Compound, Space group, Case, Theory, Remark, Result, experiment
PdPS (palladium phosphide sulfide), Pbcn, -, DFT-r2SCAN, -, ρ 5.01 g/cm³; energy relative to competing phases -57 meV per atom; energy of cohesion 3.99 eV/atom, "density 5.13 g/cm³ (single crystal, directly measured)"
K3AgTe, R3c, -, DFT-HSE06, -, calculated lowest direct bandgap 2.12 eV; calculated SOC-corrected band gap 2.05 eV, -
Sc5AsS6, P1, -, r2SCANh, -, atomic volume 21 Å^3/atom, -
La5Ta2O12, C2/m, -, DFT-r2SCAN, -, atomic volume 16 Å^3/atom, -
Sr16Ge3As2Te7, P1, -, r2SCAN+rVV10, -, atomic volume 33 Å^3/atom, -
Sr2La2As3, R-3m, -, r2SCAN+rVV10, -, ρ 4.55 g/cm³; energy of cohesion 4.56 eV/atom; D(EF) 0.197 per eV per atom, -
MnPd6Bi, R-3m, -, DFT-r2SCAN, the magnetic order is undecided, largest site-resolved magnetic moment 4.24 μ_B; magnetization 0.44 T; modulus of the electron spin polarization P(EF) 19 %; energy of the lowest non-ferromagnetic order relative to the ferromagnetic state 4 meV per magnetic atom, -
Sr2Al2O5, Ima2, -, DFT-HSE06, -, magnetic moment per atom 0.0 μ_B/atom, -
SrCa7PbCu7F32, P2, -, r2SCAN+U, -, ρ 4.29 g/cm³; energy relative to competing phases 27 meV per atom, -
LiZn4P11, F-43m, -, DFT-r2SCAN, -, E_f 0.0 eV/atom, -
CaTeO4, Pbcn, -, DFT-r2SCAN, -, magnetic moment per atom 0.0 μ_B/atom, -
LuAu7Sc6O14, P63/m, -, DFT-HSE06, -, calculated SOC-corrected band gap 2.82 eV, -
AlAsO4, P2/c, (110) surface, r2SCAN+rVV10, -, surface energy σ 1.6 J m-2, -
cubic Laves phase LaNi2, -, "(3 1 1) surface plane, no spin", DFT-r2SCAN, -, surface energy σ 1.0 J m-2, -
Ca2FeO3I, P4/nmm, -, r2SCAN+rVV10, -, ρ 4.41 g/cm³; energy relative to competing phases 9 meV per atom; energy of cohesion 5.21 eV/atom, -
Pt (platinum), P63/mmc, -, DFT-r2SCAN, -, E_f 0.0 eV/atom, -
PbCdBr4, P212121, (2 0 1) surface plane, r2SCAN+rVV10, -, surface energy σ 0.2 J m-2, -
TiFeB6, Pmn21, -, DFT-r2SCAN, -, bulk modulus B0 267 GPa, -
ordered WSe1.5S0.5, P63/mmc, -, "the study of doping limits (r2SCAN+rVV10, against HSE06's band edges)", -, E_CBM − E_pin for n-type doping -0.97 eV, -
Sc3Mo4N8, P63/mmc, -, DFT-r2SCAN, -, atomic volume 11 Å^3/atom, -
Pd3AlH, P4/mbm, -, DFT-r2SCAN, -, elastic shear modulus 71 GPa; Young's modulus (Y) 188 GPa, -
Sc2Hf5Ta3C10, R-3m, -, DFT-r2SCAN, -, calculated energy band gap 0.0 eV, -
Ta2GeB2, Pmmn, -, DFT-r2SCAN, -, atomic volume 12 Å^3/atom, -
Zr3FeAl5, P-3m1, -, DFT-r2SCAN, -, ρ 4.98 g/cm³; energy relative to competing phases -2 meV per atom; energy of cohesion 4.95 eV/atom; D(EF) 0.69 per eV per atom, -